Computed values

Crystal; Space group; experiment; Functional; Remark; ΔE_f [eV atom⁻¹]
TaWMo; I4mm; -; GGA-PBEsol; -; -0.15
Hf2ZrC3; I4/mmm; -; PET-OMAD-S (machine-learned potential); -; -0.98
tetragonal Al₂AgTi; No. 119; -; GGA-PBE; -; -0.17
tetragonal Al₅RhW₂; No. 123; -; optB86b-vdW; -; -0.11
trigonal Mg₂SrSi₂; No. 164; -; GGA-PBE; -; -0.07
ScPb3Se4; Pm-3m; -; vdW-DF-cx; doubtful: it includes the strain energy of another functional's geometry; -0.74
trigonal ordered Sc₀.₅Al₀.₅N; No. 156; -; PET-OMat-S+D3(BJ) (machine-learned potential); -; -1.58
tetragonal Al₂InSb₂As; No. 119; -; GGA-PBEsol; -; -0.16
RuPtAgTi; F-43m; -; r²SCAN; -; -0.24
BeSnS2; P-4m2; -; GGA-PBEsol; -; -0.45
cubic AlTi₃B; No. 221; -; GGA-PBEsol; -; -0.40
defect chalcopyrite Ga₂ZnSe₄; -; -; DFT-LDA; -; -0.61
cubic Ba₃K; No. 225; -; optB88-vdW; -; 0.08
tetragonal NiRuTiSi₂; No. 119; -; DFT-LDA; -; -0.62
hexagonal Mo₂NbCN₂; No. 187; -; PET-OMat-S (machine-learned potential); -; -0.64
cubic ordered K₀.₇₅Li₁.₂₅S; No. 215; -; r²SCAN; doubtful: it includes the strain energy of another functional's geometry; -1.18
trigonal NbHf₂CN₂; No. 156; -; r²SCAN; -; -1.49
TaWMoAl; F-43m; -; r²SCAN; -; 0.05
tetragonal CoRuSi₂; No. 123; -; SCAN; -; -0.54
tetragonal ordered W₀.₅Mo₂.₅Pt; No. 115; -; r²SCAN; -; -0.09
cubic Li₂NaAs; No. 225; -; PET-OMat-S (machine-learned potential); -; -0.60
tetragonal Ga₃Ti; No. 123; -; DFT-LDA; doubtful: it includes the strain energy of another functional's geometry; -0.17
hexagonal ZrTaC₂; No. 187; -; r²SCAN; -; -0.28
orthorhombic AlGaInP₃; No. 44; -; PET-OMAD-S (machine-learned potential); -; -0.38
trigonal HfTiCAs; No. 156; -; r²SCAN; -; -0.84
cubic Al₄RhNi₃; No. 229; -; GGA-PBE; -; -0.72
cubic NiMoWTi; No. 216; -; GGA-PBEsol; -; -0.06
rhombohedral TiZrC; No. 160; -; GGA-PBEsol; -; -0.67
trigonal GaInScN₃; No. 156; -; DFT-LDA; doubtful: it includes the strain energy of another functional's geometry; -0.88
cubic InRu₂W; No. 225; -; r2SCAN+SOC; -; 0.10
Pd2Si; Fm-3m; Pd2Si (P-62m): formation enthalpy = -240.2 kJ/mol; GGA-PBE; doubtful: it includes the strain energy of another functional's geometry; -0.56
TiWTaC; P-6m2; -; WC; doubtful: it includes the strain energy of another functional's geometry; -0.28